Calculated properties

[HSE06 on r2SCAN geometries] TiO2 in P42/mnm, rutile-type structure, in shear on (010) along [001], other stresses relaxed (remark: past the first instability in r2SCAN; on a coarse k-mesh that may miss the band edges): band gap at the r2SCAN maximum stress = 2.72 eV
[HSE06 on r2SCAN geometries] rhombohedral GeTe in R3m, No. 160, polar rhombohedral structure, in uniaxial strain normal to (10-10), lateral lattice held (remark: on a coarse k-mesh that may miss the band edges): band gap at the r2SCAN maximum stress = 1.00 eV
[HSE06 on r2SCAN geometries] cubic ZnTe in F-43m, No. 216, in tension along [111], other stresses relaxed (remark: on a coarse k-mesh that may miss the band edges): band gap at the r2SCAN maximum stress = 1.39 eV
[HSE06 on r2SCAN geometries] InAs in F-43m, in biaxial tension in (100), equal strains in the plane, free along its normal (remark: on a coarse k-mesh that may miss the band edges): band gap at the r2SCAN maximum stress = 0.00 eV
[DFT (r2SCAN)] hexagonal Si in P6_3/mmc, No. 194, hexagonal-diamond structure, in tension along [2-1-10], other stresses relaxed (remark: on a k-mesh that may miss the band edges): calculated bandgap under a tensile strain of 12.5% = 0.00 eV, calculated bandgap under a tensile strain of 15% = 0.00 eV, calculated bandgap under a tensile strain of 17.5% = 0.00 eV, calculated bandgap under a tensile strain of 20% = 0.00 eV, calculated bandgap under a tensile strain of 22.5% = 0.00 eV, calculated bandgap under a tensile strain of 25% = 0.00 eV
[DFT (r2SCAN)] cubic CaO in Fm-3m, No. 225, cleavage on the (211) plane, cut between atomic planes 0.98 Å apart, with Ca and O outermost on both sides (remark: on a k-mesh that may miss the band edges): calculated bandgap at a rigid opening displacement of 1.4 Å = 2.08 eV, calculated bandgap at a rigid opening displacement of 1.9 Å = 1.18 eV, calculated bandgap at a rigid opening displacement of 2.6 Å = 0.38 eV, calculated bandgap at a rigid opening displacement of 3.6 Å = 0.00 eV
[DFT (r2SCAN)] GaN in P63mc, cleavage through a sheet of P on N sites in the (10-10) plane, wurtzite structure, 1.51 P per nm² or 1 per 4 primitive cells of the plane, neutral cell, cut between atomic planes 1.84 Å apart, with Ga and N outermost on both sides (remark: on a k-mesh that may miss the band edges): calculated bandgap at a rigid opening displacement of 0.25 Å = 1.80 eV, calculated bandgap at a rigid opening displacement of 0.45 Å = 1.53 eV, calculated bandgap at a rigid opening displacement of 0.65 Å = 1.27 eV, calculated bandgap at a rigid opening displacement of 0.9 Å = 0.98 eV, calculated bandgap at a rigid opening displacement of 1.4 Å = 0.57 eV, calculated bandgap at a rigid opening displacement of 2.2 Å = 0.30 eV
[HSE06 on r2SCAN geometries] hexagonal ZnO in P6_3mc, No. 186, wurtzite structure, in biaxial tension in (10-10), equal strains in the plane, free along its normal (remark: past the first instability in r2SCAN; on a coarse k-mesh that may miss the band edges): band gap at the r2SCAN maximum stress = 1.58 eV
[HSE06 on r2SCAN geometries] InP in F-43m, No. 216, ordered alloy with B on 1 of 8 In sites, neutral In7BP8 cell of symmetry F-43m, in shear on (111) along [11-2], other stresses relaxed (remark: on a coarse k-mesh that may miss the band edges): HOMO–LUMO gap at the maximum r2SCAN stress (zero if the dopant introduces carriers) = 0.48 eV
[HSE06 on r2SCAN geometries] cubic MgAl2O4 in Fd-3m, No. 227, spinel structure, in shear on (111) along [1-10], other stresses relaxed (remark: past the first instability in r2SCAN; on a coarse k-mesh that may miss the band edges): band gap at the r2SCAN maximum stress = 6.03 eV
[DFT (r2SCAN)] hexagonal AlN in P6_3mc, No. 186, cleavage through a sheet of interstitial Fe in the (10-10) plane, wurtzite structure, 1.62 Fe per nm² or 1 per 4 primitive cells of the plane, neutral cell, cut between atomic planes 1.79 Å apart, with Al and N outermost on both sides, with Fe in the crystal before cleaving (remark: on a k-mesh that may miss the band edges): calculated electronic gap (incl. any defect levels) = 1.80 eV
[DFT (r2SCAN)] cubic C in Fd-3m, No. 227, cleavage on the (311) plane, cut between atomic planes 0.80 Å apart (remark: on a k-mesh that may miss the band edges): calculated bandgap at a rigid opening displacement of 0.15 Å = 4.05 eV, calculated bandgap at a rigid opening displacement of 0.3 Å = 3.04 eV, calculated bandgap at a rigid opening displacement of 0.45 Å = 1.58 eV, calculated bandgap at a rigid opening displacement of 0.55 Å = 0.58 eV, calculated bandgap at a rigid opening displacement of 0.6 Å = 0.10 eV, calculated bandgap at a rigid opening displacement of 0.8 Å = 0.00 eV
[DFT (r2SCAN)] Si2N2O in Cmc21, cleavage on the (100) plane, sinoite structure, axes c < b < a, a cut that shares one atomic plane's atoms between the two sides, with O outermost on both sides (remark: this cut was chosen for its relaxed work, and a flat one may break fewer bonds; on a k-mesh that may miss the band edges): calculated bandgap at a rigid opening displacement of 1.4 Å = 1.25 eV, calculated bandgap at a rigid opening displacement of 1.9 Å = 0.54 eV, calculated bandgap at a rigid opening displacement of 2.6 Å = 0.08 eV, calculated bandgap at a rigid opening displacement of 3.6 Å = 0.00 eV